Calculated properties

HSE06 ΔSCF predicts that an N atom (bonded to 1 Si at 1.80 Å and 3 Ga at 2.00 to 2.02 Å; 3.3 Å from the defect's centre; 0.5 Å into the Al0.25Ga0.75N from the interface at the N face (000-1) of Al0.25Ga0.75N) at an N dangling bond (backed by two Al and one Ga) with O in place of the N (charge 0; 1.0 Å into the Al0.25Ga0.75N from the interface at the N face (000-1) of Al0.25Ga0.75N) in a stack of SiO2 on polar Al0.25Ga0.75N surfaces (remark: atoms' shifts narrowly missed their lab check; one small model of the interface) has a N 1s CLS vs. the same atom with the defect absent of 0.13 eV.